Within N12, a (112̄0)-oriented hexagonal Zr₂NiP₂ surface (space group P6₃/mmc) (d_slab = 7.5 Å) is found to have a workfunction of 3.6 eV.
tetragonal MnCuIn₂ (space group P4/mmm) was studied in HSE06 (remark: doubtful: it relaxed to a cell whose proportions differ from the given one's by over 8%), where its net spin moment equals 1.0 μB per atom.
triclinic Pb₂AuI₇ (space group P1̄) was studied in r2SCAN, where its lattice constant a equals 4.641 Å, its b-axis lattice constant equals 7.679 Å and its c lattice constant equals 12.46 Å.
A neutral P monovacancy (site 5 of 5) in monoclinic Ba₂P₇I (space group P2₁/m) (40-atom simulation cell) was studied in HSE06, where its calculated maximum gap around the Fermi energy equals 1.324 eV, its calculated HOMO-LUMO gap equals 1.324 eV, its total spin moment per cell equals 1 μB and its largest single-site spin moment (m_max) equals 0.315 μB.
Within mBEEF, rhombohedral Zr₂NiIr₃ (space group R3̄m) is found to have an electronic DOS in a window of about ±0.4 eV centered on the Fermi energy of 0.899 states/eV per atom.
Within PBEsol+DMFT, the (110) surface of Sc3RhGa2 (space group P4/mmm) (9.3 Å film) is found to have a maximum PM-phase persistent d-shell moment of 0.043 μB, a largest instantaneous d-electron local moment of 1.211 μB and a quasiparticle mass enhancement factor m*/m_b of 1.008.
RbAlS2 (space group Ama2) was studied in r2SCAN, where its volume equals 32 Å^3/atom.
Within r2SCAN, a Nb-for-Ge substitution in tetragonal Cu₂ZnGeTe₄ (space group I4̄) (1 out of 4) is found to have a total spin moment per cell of 1 μB and a largest single-site spin moment (m_max) of 0.950 μB.
Within rVV10, monoclinic Sb₂S₂Se (space group C2/m) is found to have a lattice constant a of 14.84 Å, a b-axis lattice constant of 3.922 Å and a c lattice constant of 9.293 Å.
A Li-for-Au substitution in tetragonal TiAu₂ (space group I4/mmm) (1 out of 18) was studied in PBEsol+DMFT, where its maximum PM-phase persistent d-shell moment equals 0.457 μB and its largest instantaneous d-electron local moment equals 1.703 μB.
A nanosheet of monoclinic PdTa₂Te₆ (space group C2/m) (1 ML) was studied in r²SCAN+rVV10, where its energy of cleavage equals 0.4 J/m2.
A Mn-for-Mg substitution (14-fold site) in tetragonal Mg₄Au₅Cu (space group P4/mmm) (12.5% Mn-doped) was studied in AM05, where its electronic DOS in a window of about ±0.4 eV centered on the Fermi energy equals 0.307 states/eV per atom, its spin polarization near E_F equals -12.16 %, its total spin moment per cell equals 4.096 μB and its largest single-site spin moment (m_max) equals 3.903 μB.
A Zn-for-Mn substitution in tetragonal Ti₂MnIr₂CoAl₂ (space group P4̄m2) (1 out of 4) was studied in BEEF-vdW (remark: doubtful: it includes the strain energy of another functional's geometry), where its ΔE_sub equals 0.8 eV.
A Br-for-S substitution (site 4 of 4) in monoclinic Pb₂SnS₂Se (space group Pm) (1 out of 8) was studied in LDA (remark: doubtful: it includes the strain energy of another functional's geometry), where its ΔE_sub equals -0.1 eV.
K2Li2ThS4 (space group C2/m) was studied in GAM, where its hole eff. mass (directional harmonic avg.) equals 3.826 mₑ.
Within PBEsol+DMFT, the (101) surface of SrCo2Sb2 (space group I4/mmm) (4.0 Å film) is found to have a maximum PM-phase persistent d-shell moment of 0.989 μB, a largest instantaneous d-electron local moment of 1.617 μB and a quasiparticle mass enhancement factor m*/m_b of 3.081.